Relaxed structures from a DFT study of Cu on Ga's site at the Ga core of the 30° Shockley partial in GaP (F-43m)

They can include metastable forms and reference structures, such as a clean host or a free molecule. Learned potentials proposed many of the starting structures, and made any amorphous part.

The defect in the perfect supercell (CuGa287P288, charge +2), relaxed in r2SCAN:
576
Lattice="20.0321 -18.8864 0 20.0321 18.8864 0 0 0 15.4207" pbc="T T T"
Ga 22.258 -15.741 0
P 22.256 -13.379 0.001
Ga 17.807 -12.591 -0.001
Ga 24.483 -12.594 0.004
P 17.806 -10.229 0
P 24.48 -10.234 0.006
Ga 20.033 -9.442 0.003
Ga 26.707 -9.446 0.009
P 13.356 -7.082 -0.001
P 20.034 -7.081 0.003
P 26.705 -7.088 0.013
Ga 15.581 -6.295 0.001
Ga 22.261 -6.294 0.005
Ga 28.944 -6.318 -0.001
P 15.581 -3.932 0.001
P 22.259 -3.934 0.003
P 28.942 -3.949 0
Ga 11.128 -3.149 0
Ga 17.806 -3.145 0.002
Ga 24.486 -3.149 0.002
P 11.128 -0.786 0.001
P 17.806 -0.783 0.002
P 24.485 -0.788 0
Ga 6.676 -0.003 0
Ga 13.353 0 0.002
Ga 20.032 0.002 0.001
P 6.675 2.359 0.002
P 13.353 2.364 0.003
P 20.031 2.363 0
Ga 8.901 3.143 0.004
Ga 22.257 3.148 -0.002
Ga 15.577 3.152 0.001
P 8.9 5.506 0.007
P 15.576 5.517 0.001
Ga 11.124 6.29 0.008
P 11.123 8.654 0.013
Ga 13.338 9.469 0.007
Ga 18.919 -15.739 1.925
P 18.918 -13.378 1.927
P 25.593 -13.382 1.932
Ga 14.468 -12.592 1.925
Ga 21.145 -12.591 1.929
P 14.468 -10.23 1.925
P 21.143 -10.23 1.93
P 27.817 -10.235 1.937
Ga 10.016 -9.446 1.924
Ga 16.694 -9.442 1.928
Ga 23.37 -9.444 1.934
P 10.016 -7.084 1.925
P 16.695 -7.08 1.929
P 23.37 -7.084 1.934
P 30.04 -7.086 1.945
Ga 12.242 -6.296 1.927
Ga 18.921 -6.293 1.931
Ga 25.596 -6.297 1.939
Ga 32.274 -6.317 1.917
P 5.562 -3.937 1.924
P 12.242 -3.934 1.928
P 18.92 -3.932 1.931
P 25.599 -3.937 1.931
P 32.271 -3.948 1.917
Ga 7.789 -3.151 1.926
Ga 27.827 -3.156 1.925
Ga 34.493 -3.153 1.915
Ga 14.467 -3.147 1.929
Ga 21.146 -3.146 1.93
P 1.109 -0.788 1.923
P 7.788 -0.789 1.928
P 14.467 -0.784 1.929
P 21.145 -0.785 1.929
P 27.825 -0.794 1.923
P 34.499 -0.79 1.92
Ga 3.337 -0.002 1.926
Ga 10.014 -0.003 1.929
Ga 16.692 0.003 1.929
Ga 23.371 0 1.927
Ga 30.052 -0.018 1.916
Ga 36.724 -0.001 1.921
P 30.052 2.35 1.917
P 3.336 2.358 1.927
P 10.014 2.359 1.931
P 16.691 2.366 1.929
P 23.37 2.36 1.927
P 36.725 2.361 1.923
Ga 5.562 3.144 1.93
Ga 12.239 3.144 1.932
Ga 25.596 3.146 1.924
Ga 32.275 3.143 1.922
Ga 18.918 3.15 1.927
P 12.238 5.507 1.935
P 18.916 5.511 1.926
P 25.596 5.506 1.924
P 32.275 5.506 1.922
Ga 7.786 6.291 1.935
Ga 14.46 6.297 1.928
Ga 21.143 6.296 1.925
Ga 27.822 6.291 1.923
P 14.459 8.66 1.931
P 21.141 8.657 1.922
P 27.822 8.653 1.923
Ga 10.01 9.44 1.94
Ga 16.683 9.448 1.919
Ga 23.368 9.442 1.922
P 16.664 11.807 1.903
P 23.366 11.803 1.92
Ga 18.901 12.594 1.908
Ga 25.594 12.589 1.922
P 18.91 14.952 1.917
Ga 21.14 15.739 1.92
P 35.609 -3.934 3.844
Ga 31.162 -3.154 3.844
P 31.163 -0.792 3.847
P 37.837 -0.786 3.849
Ga 33.388 -0.001 3.847
P 33.388 2.36 3.849
Ga 28.937 3.14 3.847
P 28.937 5.503 3.848
P 17.8 8.66 3.849
P 24.482 8.654 3.85
Ga 20.027 9.445 3.847
P 20.019 11.805 3.84
P 26.707 11.801 3.85
Ga 15.572 12.592 3.841
Ga 22.25 12.592 3.843
P 22.253 14.951 3.848
Ga 17.802 15.74 3.847
P 20.031 -16.525 3.853
Ga 22.257 -15.74 3.855
P 15.581 -13.377 3.852
P 22.256 -13.379 3.857
Ga 17.807 -12.589 3.854
Ga 24.481 -12.593 3.859
P 11.13 -10.231 3.851
P 17.807 -10.228 3.855
P 24.481 -10.232 3.861
Ga 13.356 -9.443 3.853
Ga 20.033 -9.442 3.858
Ga 26.706 -9.446 3.864
P 13.356 -7.081 3.855
P 20.034 -7.081 3.859
P 26.706 -7.085 3.867
Ga 8.902 -6.298 3.852
Ga 15.582 -6.294 3.857
Ga 22.259 -6.294 3.862
Ga 28.93 -6.3 3.869
P 8.902 -3.937 3.853
P 15.581 -3.932 3.857
P 22.26 -3.934 3.859
P 28.936 -3.939 3.857
Ga 4.449 -3.149 3.851
Ga 11.127 -3.149 3.855
Ga 17.806 -3.144 3.858
Ga 24.486 -3.148 3.858
P 4.449 -0.789 3.853
P 11.127 -0.788 3.857
P 17.805 -0.782 3.858
P 24.485 -0.788 3.856
Ga -0.001 0.001 3.851
Ga 6.675 -0.003 3.855
Ga 13.353 -0.001 3.857
Ga 20.032 0.002 3.857
Ga 26.711 -0.004 3.852
P 6.675 2.358 3.857
P 13.352 2.362 3.859
P 20.03 2.363 3.856
P 26.711 2.357 3.851
Ga 8.9 3.144 3.859
Ga 15.577 3.15 3.856
Ga 22.257 3.148 3.854
Ga 35.614 3.149 3.851
P 8.9 5.506 3.861
P 15.577 5.513 3.857
P 22.256 5.509 3.852
Ga 11.125 6.293 3.862
Ga 17.802 6.298 3.852
Ga 24.482 6.294 3.851
Ga 31.162 6.293 3.85
P 11.126 8.654 3.865
Ga 13.35 9.443 3.861
Ga 26.708 9.44 3.851
P 13.351 11.801 3.859
Ga 18.92 -15.737 5.78
P 18.919 -13.376 5.782
P 25.595 -13.379 5.786
Ga 14.469 -12.589 5.779
Ga 21.145 -12.59 5.784
P 14.469 -10.228 5.781
P 21.145 -10.229 5.785
P 27.821 -10.232 5.79
Ga 10.016 -9.446 5.779
Ga 16.695 -9.441 5.783
Ga 23.371 -9.444 5.788
P 10.015 -7.084 5.78
P 16.697 -7.079 5.785
P 23.373 -7.083 5.791
P 30.048 -7.083 5.795
Ga 12.241 -6.296 5.782
Ga 18.923 -6.292 5.787
Ga 25.599 -6.296 5.794
Ga 32.27 -6.293 5.78
P 5.562 -3.937 5.778
P 12.241 -3.934 5.783
P 18.921 -3.931 5.786
P 25.599 -3.936 5.788
P 32.274 -3.934 5.774
Ga 7.788 -3.15 5.78
Ga 14.466 -3.146 5.784
Ga 21.148 -3.145 5.786
Ga 27.824 -3.15 5.784
Ga 34.5 -3.146 5.772
P 1.112 -0.786 5.778
P 7.788 -0.789 5.782
P 14.466 -0.784 5.786
P 21.146 -0.785 5.785
P 27.825 -0.789 5.782
P 34.501 -0.785 5.775
Ga 3.338 0 5.78
Ga 10.014 -0.002 5.784
Ga 16.691 0.004 5.785
Ga 23.372 0 5.784
Ga 30.049 -0.002 5.774
Ga 36.726 0.002 5.776
P 3.338 2.36 5.782
P 10.014 2.359 5.786
P 16.69 2.368 5.787
P 23.371 2.36 5.782
P 30.051 2.359 5.777
P 36.726 2.363 5.778
Ga 5.563 3.146 5.784
Ga 12.238 3.147 5.787
Ga 25.597 3.145 5.78
Ga 32.276 3.148 5.776
Ga 18.917 3.151 5.783
P 12.239 5.509 5.789
P 18.916 5.512 5.781
P 25.597 5.506 5.779
P 32.275 5.509 5.778
Ga 7.788 6.294 5.788
Ga 14.463 6.296 5.786
Ga 21.142 6.297 5.779
Ga 27.823 6.29 5.777
P 14.466 8.657 5.788
P 21.141 8.658 5.777
P 27.823 8.652 5.778
Ga 10.014 9.442 5.792
Ga 16.69 9.446 5.778
Ga 23.368 9.443 5.776
P 16.693 11.806 5.768
P 23.365 11.803 5.773
Ga 18.917 12.595 5.771
Ga 25.593 12.589 5.776
P 18.918 14.954 5.773
Ga 21.144 15.741 5.776
P 20.033 -16.523 7.707
Ga 22.259 -15.738 7.709
P 15.582 -13.374 7.707
P 22.259 -13.377 7.711
Ga 17.809 -12.588 7.709
Ga 24.484 -12.591 7.713
P 11.13 -10.23 7.707
P 17.809 -10.227 7.711
P 24.485 -10.23 7.715
Ga 13.356 -9.442 7.708
Ga 20.035 -9.44 7.713
Ga 26.711 -9.444 7.718
P 13.355 -7.081 7.71
P 20.038 -7.08 7.716
P 26.717 -7.083 7.722
Ga 8.9 -6.298 7.707
Ga 15.581 -6.293 7.711
Ga 22.267 -6.293 7.719
Ga 28.944 -6.295 7.726
P 8.902 -3.936 7.708
P 15.581 -3.931 7.712
P 22.262 -3.933 7.716
P 28.94 -3.935 7.714
P 35.614 -3.931 7.699
Ga 4.452 -3.148 7.706
Ga 11.127 -3.149 7.71
Ga 17.806 -3.144 7.713
Ga 24.488 -3.147 7.715
Ga 31.165 -3.145 7.7
P 4.451 -0.787 7.708
P 11.127 -0.786 7.712
P 17.805 -0.782 7.713
P 24.486 -0.788 7.712
P 31.164 -0.785 7.703
P 37.84 -0.784 7.703
Ga 0.002 0.003 7.705
Ga 6.677 -0.001 7.71
Ga 13.352 0.001 7.713
Ga 20.032 0.003 7.712
Ga 26.712 -0.003 7.71
Ga 33.389 0.004 7.701
P 6.677 2.36 7.712
P 13.352 2.365 7.715
P 20.031 2.364 7.711
P 26.711 2.358 7.708
P 33.389 2.364 7.704
Ga 8.902 3.147 7.713
Ga 22.257 3.149 7.709
Ga 28.936 3.143 7.705
Ga 15.576 3.154 7.716
Ga 35.615 3.151 7.705
P 8.902 5.509 7.715
P 15.576 5.519 7.718
P 22.256 5.509 7.707
P 28.937 5.506 7.707
Ga 11.126 6.298 7.716
Ga 17.803 6.299 7.71
Ga 24.483 6.294 7.706
Ga 31.162 6.295 7.705
P 11.128 8.659 7.72
P 17.803 8.66 7.707
P 24.482 8.655 7.705
Ga 13.353 9.449 7.715
Ga 20.029 9.446 7.705
Ga 26.708 9.44 7.705
P 13.359 11.808 7.7
P 20.032 11.806 7.699
P 26.706 11.801 7.705
Ga 15.582 12.594 7.696
Ga 22.257 12.593 7.702
P 22.257 14.952 7.703
Ga 17.808 15.742 7.7
Ga 18.923 -15.735 9.634
P 18.922 -13.374 9.636
P 25.597 -13.377 9.641
Ga 14.469 -12.59 9.634
Ga 21.149 -12.589 9.638
P 14.469 -10.228 9.636
P 21.149 -10.227 9.641
P 27.826 -10.228 9.646
Ga 10.015 -9.445 9.634
Ga 16.695 -9.441 9.637
Ga 23.377 -9.442 9.643
P 10.015 -7.083 9.635
P 16.695 -7.079 9.639
P 23.384 -7.081 9.649
Ga 12.24 -6.296 9.637
Ga 18.922 -6.292 9.641
Ga 32.304 -6.297 9.644
P 5.563 -3.936 9.634
P 12.241 -3.934 9.638
P 18.92 -3.931 9.641
P 25.605 -3.935 9.646
P 32.279 -3.931 9.627
Ga 27.833 -3.152 9.644
Ga 7.789 -3.149 9.636
Ga 14.466 -3.146 9.639
Ga 21.146 -3.145 9.642
Ga 34.503 -3.143 9.625
P 1.114 -0.785 9.633
P 7.79 -0.787 9.637
P 14.466 -0.783 9.64
P 21.145 -0.785 9.639
P 27.826 -0.79 9.639
P 34.503 -0.781 9.628
Ga 3.341 0.001 9.635
Ga 10.015 0 9.639
Ga 16.692 0.004 9.64
Ga 23.371 0.001 9.639
Ga 30.051 -0.005 9.631
Ga 36.729 0.005 9.629
P 3.339 2.362 9.637
P 10.015 2.363 9.641
P 16.692 2.367 9.642
P 23.371 2.361 9.637
P 30.051 2.358 9.634
P 36.728 2.366 9.632
Ga 5.565 3.148 9.639
Ga 25.596 3.146 9.635
Ga 32.275 3.148 9.631
Ga 12.239 3.152 9.643
Ga 18.918 3.151 9.638
P 12.239 5.518 9.646
P 18.917 5.513 9.638
P 25.596 5.507 9.634
P 32.275 5.51 9.634
Ga 7.79 6.297 9.642
Ga 14.46 6.31 9.648
Ga 21.143 6.297 9.634
Ga 27.822 6.292 9.633
P 21.142 8.658 9.633
P 27.822 8.654 9.634
Ga 10.019 9.449 9.649
Ga 23.369 9.443 9.632
Ga 16.688 9.45 9.635
P 16.698 11.809 9.621
P 23.367 11.804 9.632
Ga 18.921 12.596 9.626
Ga 25.594 12.589 9.633
P 18.921 14.955 9.627
Ga 21.148 15.742 9.63
P 30.067 -7.077 9.655
Ga 25.617 -6.294 9.652
P 14.459 8.679 9.652
Ga 15.556 12.591 11.536
P 20.033 -16.523 11.562
Ga 22.261 -15.737 11.564
P 15.582 -13.375 11.562
P 22.26 -13.375 11.567
Ga 17.809 -12.589 11.564
Ga 24.488 -12.59 11.568
P 11.129 -10.231 11.562
P 17.808 -10.227 11.566
P 24.488 -10.228 11.572
Ga 13.355 -9.443 11.563
Ga 20.035 -9.441 11.567
Ga 26.718 -9.441 11.574
P 13.355 -7.081 11.565
P 20.035 -7.08 11.569
P 26.739 -7.081 11.586
Ga 8.901 -6.297 11.563
Ga 15.581 -6.294 11.566
Ga 22.263 -6.293 11.571
Ga 28.993 -6.302 11.61
P 8.902 -3.935 11.564
P 15.581 -3.932 11.567
P 22.261 -3.933 11.569
P 28.952 -3.939 11.573
P 35.615 -3.931 11.551
Ga 31.188 -3.162 11.572
Ga 4.452 -3.148 11.562
Ga 11.128 -3.149 11.566
Ga 17.806 -3.145 11.568
Ga 24.487 -3.148 11.571
P 4.451 -0.787 11.563
P 11.128 -0.785 11.567
P 17.806 -0.783 11.568
P 24.485 -0.787 11.566
P 31.168 -0.789 11.56
P 37.84 -0.783 11.557
Ga 0.004 0.003 11.559
Ga 6.678 0 11.565
Ga 13.353 0.001 11.568
Ga 20.032 0.002 11.567
Ga 26.711 -0.003 11.565
Ga 33.39 0.001 11.556
P 6.678 2.362 11.567
P 13.353 2.366 11.569
P 20.031 2.364 11.566
P 26.71 2.359 11.563
P 33.389 2.364 11.559
Ga 8.903 3.149 11.568
Ga 22.257 3.149 11.564
Ga 28.936 3.142 11.561
Ga 35.616 3.149 11.56
Ga 15.577 3.154 11.569
P 8.904 5.514 11.571
P 15.577 5.52 11.57
P 22.256 5.51 11.563
P 28.936 5.505 11.562
Ga 11.128 6.307 11.574
Ga 17.804 6.301 11.565
Ga 24.482 6.295 11.561
Ga 31.161 6.293 11.561
P 11.129 8.676 11.582
P 17.801 8.662 11.563
P 24.482 8.656 11.561
Ga 20.028 9.446 11.56
Ga 26.708 9.441 11.561
Ga 13.344 9.504 11.582
P 20.026 11.806 11.558
P 26.708 11.802 11.561
P 13.323 11.873 11.612
Ga 22.254 12.592 11.559
P 22.256 14.952 11.559
Ga 17.81 15.743 11.553
Ga 18.921 -15.74 13.49
P 18.919 -13.377 13.492
P 25.597 -13.377 13.497
Ga 14.469 -12.592 13.49
Ga 21.147 -12.591 13.494
P 14.468 -10.229 13.491
P 21.146 -10.229 13.495
P 27.822 -10.228 13.504
Ga 10.015 -9.446 13.49
Ga 16.695 -9.442 13.493
Ga 23.374 -9.443 13.498
Ga 30.05 -9.419 13.512
P 10.016 -7.083 13.491
P 16.695 -7.08 13.494
P 23.376 -7.082 13.498
P 30.13 -7.063 13.542
Ga 12.241 -6.296 13.492
Ga 18.921 -6.293 13.496
Ga 25.606 -6.297 13.501
Cu 32.282 -6.307 13.482
P 32.286 -4.019 13.466
P 5.563 -3.936 13.49
P 12.242 -3.934 13.493
P 18.92 -3.932 13.495
P 25.602 -3.936 13.497
Ga 27.831 -3.156 13.496
Ga 34.478 -3.161 13.469
Ga 7.79 -3.15 13.491
Ga 14.467 -3.147 13.494
Ga 21.146 -3.146 13.496
P 1.111 -0.786 13.488
P 7.789 -0.787 13.493
P 14.467 -0.784 13.495
P 21.145 -0.785 13.495
P 27.825 -0.792 13.492
P 34.498 -0.789 13.482
Ga 3.34 -0.001 13.49
Ga 10.015 -0.001 13.494
Ga 16.692 0.003 13.495
Ga 23.371 0 13.493
Ga 30.052 -0.011 13.488
Ga 36.728 -0.003 13.485
P 3.338 2.361 13.492
P 10.015 2.363 13.496
P 16.692 2.366 13.495
P 23.37 2.361 13.492
P 30.051 2.355 13.488
P 36.724 2.361 13.488
Ga 5.566 3.146 13.495
Ga 12.24 3.149 13.497
Ga 25.596 3.146 13.49
Ga 32.275 3.144 13.488
Ga 18.918 3.151 13.493
P 12.239 5.516 13.499
P 18.917 5.512 13.492
P 25.596 5.507 13.489
P 32.275 5.507 13.489
Ga 7.793 6.294 13.5
Ga 14.461 6.309 13.497
Ga 21.143 6.297 13.49
Ga 27.822 6.292 13.489
P 14.454 8.678 13.498
P 21.142 8.658 13.488
P 27.822 8.654 13.489
Ga 23.368 9.443 13.488
Ga 16.684 9.452 13.489
P 16.671 11.812 13.477
P 23.367 11.803 13.487
Ga 18.905 12.593 13.482
Ga 25.594 12.589 13.489
P 18.913 14.953 13.484
Ga 21.144 15.739 13.486
P 20.03 -16.527 15.418
P 15.58 -13.379 15.417
P 11.129 -10.231 15.417
Ga 13.355 -9.444 15.419
Ga 8.902 -6.298 15.418
P 8.902 -3.936 15.419
P 35.597 -3.937 15.404
Ga 31.182 -3.196 15.381
Ga 4.45 -3.15 15.417
P 4.449 -0.789 15.419
P 31.168 -0.811 15.405
P 37.834 -0.788 15.414
Ga -0.001 -0.001 15.416
Ga 26.71 -0.004 15.418
Ga 33.386 -0.01 15.411
P 26.71 2.358 15.418
P 33.387 2.356 15.414
Ga 28.935 3.141 15.416
Ga 35.614 3.145 15.416
P 22.256 5.509 15.418
P 28.936 5.504 15.416
Ga 17.803 6.3 15.419
Ga 24.482 6.294 15.417
Ga 31.161 6.292 15.417
P 17.8 8.661 15.416
P 24.482 8.655 15.416
Ga 20.027 9.444 15.415
Ga 26.708 9.44 15.416
P 13.272 11.824 15.373
P 20.021 11.805 15.409
P 26.708 11.802 15.416
Ga 15.517 12.586 15.386
Ga 22.252 12.591 15.412
P 22.253 14.951 15.415
Ga 17.797 15.736 15.408
